amorphous SiO2 with 4.1 OH per nm², bis(tert-butylimido)bis(dimethylamido)molybdenum adsorbed on a full inhibitor layer of (dimethylamino)trimethylsilane (bound by SiMe3(NMe2) + H* → SiC3H9* + C2H7N; 2.8 per nm²), less one molecule per cell,, 1.45 nm² cell, gas at 10 Pa
functional: transition-state theory on r2SCAN+rVV10
remark: not checked against measurements; one patch of a glass that a learned potential made; the slab has a lower form; with estimated vibrations
common logarithm of the fraction of sites occupied by the intact molecule at equilibrium at 250 °C, disregarding reactions: -9.5

bare Ru(0001) surface, butanoic acid adsorbed, 10 Pa gas pressure, 1.01 nm² cell
functional: transition-state theory on rev-vdW-DF2//r2SCAN+rVV10
remark: this method missed its lab check on desorption
common logarithm of the fraction of sites occupied by the intact molecule at equilibrium at 250 °C, disregarding reactions: -3.5

W(110), with half a layer of O in threefold hollows (2×1), butanethiol adsorbed, 1.13 nm² cell, gas at 10 Pa
functional: transition-state theory on r2SCAN+rVV10
remark: not checked against measurements
common logarithm of the fraction of sites occupied by the intact molecule at equilibrium at 250 °C, disregarding reactions: -1.0

amorphous Al₂O₃ with 7.2 OH/nm², dicarbonyl(cyclopentadienyl)(ethyl)ruthenium adsorbed, 10 Pa gas pressure, 1.11 nm² cell
functional: transition-state theory on ωB97M-V//r2SCAN+rVV10
remark: not checked against measurements; includes a surface proton's move; one patch of a glass that a learned potential made; the slab has a lower form
common logarithm of the fraction of sites occupied by the intact molecule at equilibrium at 250 °C, disregarding reactions: -5.9

non-crystalline Si₃N₄ with 4.3 surface NH₂ and 4.3 surface NH per square nanometer, SiHCl3 adsorbed, 10 Pa gas pressure, 1.16 nm² cell
functional: transition-state theory on rev-vdW-DF2//r2SCAN+rVV10
remark: not checked against measurements; includes a surface proton's move; one patch of a glass that a learned potential made; the slab has a lower form
common logarithm of the fraction of sites occupied by the intact molecule at equilibrium at 250 °C, disregarding reactions: -6.6

amorphous WO₃ slab with a surface OH density of 4.1 per nm², modeling the native oxide on tungsten, tetrakis(tert-butoxo)hafnium adsorbed, 10 Pa gas pressure, 1.46 nm² cell
functional: transition-state theory on r2SCAN+rVV10
remark: not checked against measurements; one patch of a glass that a learned potential made
common logarithm of the fraction of sites occupied by the intact molecule at equilibrium at 250 °C, disregarding reactions: -3.7

bare Mo(110) surface, trimethylgallium adsorbed on a full inhibitor layer of aniline (bound by aniline → C6H6N* + ½ H2; 2.6 per nm²), 10 Pa gas pressure, 1.54 nm² cell
functional: transition-state theory on r2SCAN+rVV10
remark: not checked against measurements; with estimated vibrations
common logarithm of the fraction of sites occupied by the intact molecule at equilibrium at 250 °C, disregarding reactions: -6.0

amorphous HfO₂ with 6.7 OH/nm², HfCl4 adsorbed on a full inhibitor layer of pyrrole (bound by pyrrole + OH* → C4H4N* + H2O; 3.3 per nm²), less one molecule per cell,, 10 Pa gas pressure, 1.19 nm² cell
functional: transition-state theory on optB88-vdW//r2SCAN+rVV10
remark: not checked against measurements; one patch of a glass that a learned potential made; with estimated vibrations
common logarithm of the fraction of sites occupied by the intact molecule at equilibrium at 250 °C, disregarding reactions: 0.0

clean TiN(100) surface, diethyl sulfide adsorbed, 10 Pa gas pressure, 1.16 nm² cell
functional: transition-state theory on optB88-vdW//r2SCAN+rVV10
remark: not checked against measurements
common logarithm of the fraction of sites occupied by the intact molecule at equilibrium at 250 °C, disregarding reactions: -3.1

amorphous TiO2 with 4.1 OH per nm², MoCl5 adsorbed on a full inhibitor layer of ethanol (bound by EtOH + OH* → C2H5O* + H2O; 4.1 per nm²), less one molecule per cell,, 1.46 nm² cell, gas at 10 Pa
functional: transition-state theory on rev-vdW-DF2//r2SCAN+rVV10
remark: not checked against measurements; one patch of a glass that a learned potential made; with estimated vibrations
common logarithm of the fraction of sites occupied by the intact molecule at equilibrium at 400 °C, disregarding reactions: -5.4

Cu2O(100) with 5.6 bridging OH per nm² (a model of copper's native oxide), tricarbonyl(trimethylenemethane)ruthenium adsorbed on a full inhibitor layer of 3-hexyne (bound by hexyne + H* → C6H11*; 2.8 per nm²), less one molecule per cell,, 1.43 nm² cell, gas at 10 Pa
functional: transition-state theory on optB88-vdW//r2SCAN+rVV10
remark: not checked against measurements; with estimated vibrations
common logarithm of the fraction of sites occupied by the intact molecule at equilibrium at 250 °C, disregarding reactions: -4.7

(0001) surface of wurtzite CoO bearing 5.7 bridging OH groups per square nanometre, representing cobalt native oxide, MoCl5 adsorbed on a full inhibitor layer of acetic acid (bound by AcOH + OH* → C2H3O2* + H2O; 5.7 per nm²), 10 Pa gas pressure, 1.40 nm² cell
functional: transition-state theory on rev-vdW-DF2//r2SCAN+rVV10
remark: not checked against measurements; its electronic state is in doubt; the adsorbed precursor is ionized, so this holds only at about one per cell; this method nearly closes the oxide's gap; with estimated vibrations
common logarithm of the fraction of sites occupied by the intact molecule at equilibrium at 400 °C, disregarding reactions: -6.6

bare Cu(111) surface, (diisopropylamino)silane adsorbed on a full inhibitor layer of aniline (bound by aniline → C6H6N* + ½ H2; 5.4 per nm²), 10 Pa gas pressure, 1.48 nm² cell
functional: transition-state theory on rev-vdW-DF2//r2SCAN+rVV10
remark: not checked against measurements; with estimated vibrations
common logarithm of the fraction of sites occupied by the intact molecule at equilibrium at 250 °C, disregarding reactions: -10.6

amorphous Ta₂O₅ with 4.7 OH/nm², tetrakis(dimethylamido)hafnium adsorbed on a full inhibitor layer of aniline (bound by aniline + OH* → C6H6N* + H2O; 3.9 per nm²), 10 Pa gas pressure, 1.27 nm² cell
functional: transition-state theory on r2SCAN+rVV10
remark: not checked against measurements; one patch of a glass that a learned potential made; the slab has a lower form; with estimated vibrations
common logarithm of the fraction of sites occupied by the intact molecule at equilibrium at 250 °C, disregarding reactions: -8.9